## germanium (Ge), zirconium on a lattice site (ZrGe), using elemental reference phases for the atomic chemical potentials
rev-vdW-DF2 with HSE06 band edges results
remark: an unsure finite-size correction; not checked against measurements
formation energy (E$_F$ = E$_g$/2): 1.31 eV
stable charge state q at midgap E$_F$: 0.00 e

## half-Heusler MgNiSb (space group F$\bar{4}$3m, no. 216), geometry optimized at the r²SCAN level
PBEsol + Boltzmann transport with a constant mean free path results
remark: the same calculation in r2SCAN missed its lab check
single-band carrier concentration at 295 K from the absolute value of the mean R$_H$: 3.01 ×10²² cm⁻³
Hall mobility per nm of mean free path at 295 K: 1.99 cm²/(V s)

## In–N bond rupture by aqueous HF$_2$⁻ attack on the [In(OH)$_3$–NH$_2$]⁻ cluster used to model InN in alkali, 1 M etchant, 3 more waters treated explicitly, bond from the metal to the incoming group forms first
LC-ωPBE-D3(BJ)/SMD//B3LYP-D4 results
remark: this method missed its lab check; continuum solvation is poor at so high a charge; includes the metal's uptake of water; the metal may hold too few waters
relative Gibbs energy of the pre-reactive complex (25 °C, separated reactants as zero): -44.5 kJ/mol
first transition-state free energy referenced to the reactants at infinite separation (indium–fluorine bond formation, 25 °C): -31.1 kJ/mol
relative free energy ΔG of IM1 at 25 °C (bond still intact, new ligand other than water at the metal centre, separated reactants taken as zero): -60.7 kJ/mol
Gibbs free energy of TS2 (In–F bond formation) relative to the separated reactants at 25 °C: -50.1 kJ/mol
relative free energy of the bond-intact second intermediate bearing a new non-aqua ligand on the metal (25 °C, sum of isolated reactants set to zero): -66.4 kJ/mol
TS3 free energy vs. free reactants (In-N bond rupture, 25 °C): -35.0 kJ/mol

## gas-phase electron-impact dissociative ionization e + HfHCl → HfH⁺ + Cl + 2e
CCSD(T)//ωB97X-D3(BJ) results
remark: not checked against measurements
thermodynamic threshold (T = 0 K): 11.98 eV

## 4H-SiC(0001):H (one H on every first-layer Si), O atom (in OH; bonded to H, and to Si of the surface; donating an H bond to O) of reacted O3 (split into OH (with H from the slab, on Si) and HO2 (with H from the slab, on Si)), θ = 1.02 nm⁻²
r2SCAN ΔSCF on r2SCAN+rVV10 geometries results
remark: other products may be lower
BE(O 1s) relative to E$_{vac}$ of the surface prior to adsorption (single-line experimental calibration): 536.95 eV

## amorphous Si3N4 with 4.3 NH2 and 4.3 NH per nm², bis(cyclopentadienyl)dimethylhafnium adsorbed on a full inhibitor layer of butanal (bound by butanal → C4H8O*; 0.9 per nm²), 1.16 nm² cell
transition-state theory on r2SCAN+rVV10 results
remark: not checked against measurements; one patch of a glass that a learned potential made; the slab has a lower form; with estimated vibrations
molecular desorption activation energy from the local Arrhenius slope at 250 °C: 0.78 eV
log10 A (s⁻¹), molecular desorption, 250 °C: 17.8
log10 of the rate constant for non-dissociative desorption in s⁻¹ at 150 °C: 8.5
log10 of the rate constant for non-dissociative desorption in s⁻¹ at 250 °C: 10.3
log10 of the rate constant for non-dissociative desorption in s⁻¹ at 350 °C: 11.5

## rutile TiO2 with 2 Al for Ti and 2 F for O in 8 formula units, lowest arrangement found, stress-free, space group Cm, the ideal rutile cell's axes a ≤ b
r2SCAN+rVV10 results
remark: this method missed its lab check; undoped rutile TiO2 comes out much too soft
ω$_{soft}$ (E ∥ a): 100 cm^-1
ω$_{soft}$ (E ∥ b): 100 cm^-1
c-axis soft-mode frequency: 152 cm^-1
fractional soft-mode contribution to ε$_{ion}$ along a: 0.23
ratio of the soft-mode dielectric strength to the ionic permittivity along b: 0.23
Δε$_{soft}$/ε$_{ion}$ along c: 0.49

## freestanding (001)-oriented nonpolar Pbcn ZrO$_2$ thin film with a thickness of 5 cation layers, hkl relative to a 5.0 Å × 5.6 Å × 5.2 Å cell, unpassivated
r2SCAN+rVV10 results
remark: not checked against measurements; the Pbcn crystal isn't quite a minimum; the k-mesh can miss a band edge
ionisation potential referenced to the higher of the two faces' vacuum levels: 7.63 eV
ionization energy of the surface with the lower vacuum level: 6.48 eV
electron affinity (E$_{vac}$ − E$_C$), higher-E$_{vac}$ face: 3.72 eV
lower-vacuum-level-side electron affinity: 2.56 eV
calculated band gap E$_g$ (counting any surface states): 3.92 eV

## CHF3 adsorbed on bare C54-TiSi2(001), coverage 0.64 per nm², intact
optB88-vdW results
remark: not checked against measurements; the thin slab distorts; the surface is metastable, as it has a lower form
adsorption energy (negative if bound): -0.48 eV

## amorphous mixed oxide of indium, gallium and zinc in the atomic proportions 1:1:4, In atom (neighbours O at 2.15, 2.18, 2.19, 2.26 and 2.43 Å; H at 1.77 Å; nearest metal Zn at 3.10 Å; 1.77 Å from the defect) at interstitial H (charge -1; as H on metal; nearest metals In at 1.8 Å, Ga at 2.4 Å, Zn at 2.6 Å, Zn at 2.7 Å and Ga at 3.3 Å)
r2SCAN results
remark: such values missed their lab check, which had only other elements; a learned potential made the glass; usually not the lowest form at this charge
QCC C_Q for In-115: -331 MHz
η$_Q$: 0.58

## amorphous mixed oxide of indium, gallium and zinc in the atomic proportions 1:3:6, O atom (bonded to 1 Ga and 3 Zn; 2.90 Å from the defect) at interstitial H (charge +1; as a hydroxyl; nearest metals Zn at 2.4 Å, Ga at 2.4 Å, Ga at 2.5 Å, Ga at 2.5 Å and Zn at 2.6 Å)
LAK on r2SCAN geometries results
remark: such values missed their lab check; a learned potential made the glass; includes a lasting rearrangement of the glass
C_Q (e²qQ/h) of ¹⁷O: 1.68 MHz

## amorphous SiO$_2$ surface with an OH density of 4.1 nm⁻², reaction O-H* + RuO4 → O-RuO3(OH)* at a full inhibitor layer of butanoic acid (bound by nPrCOOH + OH* → C4H7O2* + H2O; 3.4 per nm²), in-plane cell area 1.45 nm², pressure of the gas 10 Pa
transition-state theory on rev-vdW-DF2//r2SCAN+rVV10 results
remark: not checked against measurements; an unconfirmed saddle; one patch of a glass that a learned potential made; the slab has a lower form; with estimated vibrations
log10(k/s⁻¹) from the adsorbed state at 250 °C: -6.8

## polar orthorhombic (Pca21) Hf0.5Zr0.5O2 with Ca on 6.25% of the cation sites and W on 6.25% of the cation sites, stress-free, one quasi-random Hf14Zr14Ca2W2O64 cell, uniform polarization reversal with oxygen crossing the cation planes, through Pbcm
r2SCAN+rVV10 results
remark: not checked against measurements
ferroelectric switching barrier: 135.2 meV per formula unit
energy difference between the reversed and initial states at fixed dopant positions: 1.3 meV per formula unit
switched charge density along c divided by two (P$_s$): 67.6 μC/cm²

## asymmetric 35° grain boundary (4 -7 7)/(-8 -3 3) in D022 Al3Ti
r2SCAN results
remark: not checked against measurements
grain-boundary energy γ$_{GB}$: 1.51 J/m^2

## the reaction NH2* + O* → NH* + OH* on Rh(211)
r2SCAN+rVV10//rev-vdW-DF2 results
remark: not checked against measurements; the slab's lower magnetic state isn't used
energy of reaction with all species adsorbed separately: 0.01 eV

## Ag adatom on bare AlN(10$\bar{1}$0)
transition-state theory on HSE06//r2SCAN+rVV10 with r2SCAN+rVV10's prefactor results
remark: the same calculation in r2SCAN+rVV10 missed its lab check on barriers
rate constant k$_{hop}$(25 °C) per path, easiest direction: 2.4e+07 s⁻¹
rate constant k$_{hop}$(100 °C) per path, easiest direction: 2.3e+08 s⁻¹
rate constant k$_{hop}$(250 °C) per path, easiest direction: 3.1e+09 s⁻¹
rate constant k$_{hop}$(400 °C) per path, easiest direction: 1.3e+10 s⁻¹

## clean InP(110), N atom (in C2H6N; bonded to 2 C, and to In of the surface) of the adsorbed product of the step Hf(NMe2)4 → Hf(NMe2)3* + NMe2*, θ = 0.68 nm⁻²
HSE06 ΔSCF on r2SCAN+rVV10 geometries results
remark: not checked against measurements; the product may have lower forms
N 1s XPS peak shift in binding energy, with N bonded to 2 C and one Hf in vapor-phase Hf(NMe2)4 set to zero: -1.21 eV

## Si$_{0.5}$Ge$_{0.5}$(100)-(2×1), with one F on each dimer atom, etch step (*Si)2GeF2 → the surface without it + GeF2(g) (GeF2 leaving; once the site has reacted with 1 F2), one Ge at the site coordinated before the step to F at 1.72 and 1.77 Å and Si at 2.39 and 2.40 Å, 1.22 nm² simulation cell
transition-state theory on HSE06-D3(BJ)//r2SCAN+rVV10 results
remark: r2SCAN+rVV10 missed its lab check on barriers; one random arrangement of the alloy; the products lie above the transition state
log10 of the rate constant for crossing the barrier (in s⁻¹) at 25 °C: -21.5
log10 of the rate constant for crossing the barrier (in s⁻¹) at 250 °C: -6.4
log10 of the rate constant for crossing the barrier (in s⁻¹) at 600 °C: 1.7

## reaction Y(SH)$_3$(g) + e⁻ → Y(SH)$_2$⁻(g) + SH(g)
ωB97M-V//ωB97X-D3(BJ) results
remark: not checked against measurements
thermodynamic threshold (T = 0 K): 2.60 eV

## a-InGaZnO$_4$ containing one V_O (cooling rate = 270 K/ps), 168-atom model no. 6
HSE06 + transition-state theory with r2SCAN prefactors results
remark: a learned potential made the glass; not checked against measurements
log D (base 10, D in cm²/s) for the +2 charge state at 100 °C: -18.8
log D (base 10, D in cm²/s) for the +2 charge state at 200 °C: -15.1
log D (base 10, D in cm²/s) for the +2 charge state at 300 °C: -12.6
log D (base 10, D in cm²/s) for the +2 charge state at 400 °C: -10.9

## single F-for-O substitution in an amorphous oxide with cation composition In:Ga:Zn = 5:1:3, O site originally coordinated by Ga (1.88 Å) and three In (2.16, 2.18 and 2.23 Å)
HISS results
remark: a learned potential made the glass; not checked against measurements; one site in one model; includes a lasting rearrangement of the glass
E$_{CBM}$ - E(+1/-1): -0.72 eV

## an isolated pair of neutral Ga and Hf atoms, lowest electronic state found, classical scattering by the repulsive part of the potential, by centre-of-mass energy
scalar-relativistic Hartree-Fock results
remark: not checked against measurements
momentum-transport cross section for collisions at 100 eV: 4.56 Å²
momentum-transport cross section for collisions at 300 eV: 2.85 Å²
momentum-transport cross section for collisions at 1000 eV: 1.62 Å²
momentum-transport cross section for collisions at 3000 eV: 0.912 Å²

## YAu3 (space group Pmmn), r2SCAN structure, axes a < c < b
HSE06 results
areal ballistic conductance for transport normal to the (111) plane: 0.474 ×10¹⁵ S/m²

## bond-breaking step that turns adsorbed CH$_3$CHCHC(CH$_3$)O into adsorbed CH$_3$CCHC(CH$_3$)O plus hydrogen adatom on Al/Rh-terminated RhAl(110)
rev-vdW-DF2 results
remark: this method missed its lab check
energy barrier for the surface reaction from the adsorbed initial state: 0.83 eV
apparent activation barrier, referenced to the gas-phase reactant: -0.91 eV